Computed values

W(110) with its terrace covered by 8.0 O per nm², etch step *WO2 + *O → WO3(g) (the W is an adatom, and takes O from the terrace), 1.13 nm² slab cell
functional: r2SCAN+rVV10
r(W-O) at the TS, bond formed: 2.37 Å
W–O separation at the saddle point (shortest of 3 bonds broken in the reaction): 2.06 Å
W–O separation at the saddle point (longest of 3 bonds broken in the reaction): 2.68 Å
minimum possible magnitude of the TS imaginary frequency: 168 1/cm

clean ZnO(10-10) surface (wurtzite, B4), reaction WF6 → WF5* + F* (dissociative adsorption), in-plane supercell area 1.34 nm²
functional: r2SCAN+rVV10
transition-state interatomic distance of the W–O bond made in the reaction: 1.81 Å
transition-state interatomic distance of the F–Zn bond made in the reaction: 2.73 Å
d(W–F) at the TS (bond cleaved): 2.74 Å
lower bound on ν_imag at the transition state: 96 1/cm

α-cristobalite SiO₂(101) terminated by 4.9 non-geminal single silanol groups per nm², reaction W(CO)6 → W(CO)5* + CO (neutral ligand's displacement), in-plane supercell area 1.63 nm²
functional: r2SCAN+rVV10
transition-state interatomic distance of the W–O bond made in the reaction: 2.66 Å
d(W–C) at the TS (bond cleaved): 2.65 Å
lower bound on ν_imag at the transition state: 127 1/cm

non-crystalline HfO₂ with 6.7 surface OH groups per square nanometer, reaction WCl5 → WCl4* + Cl*, in-plane cell area 1.19 nm²
functional: r2SCAN+rVV10
remark: one patch of a glass that a learned potential made; other bonds change too
d_TS(W–O) of the bond formed in the reaction: 1.76 Å
d_TS(Cl–Hf) of the bond formed in the reaction: 3.43 Å
d_TS(W–Cl) of the bond cleaved in the reaction: 2.66 Å
lower bound on ν_imag of the transition state: 46 1/cm
zero-point correction to the TS energy referenced to the separated reactants: 0.05 eV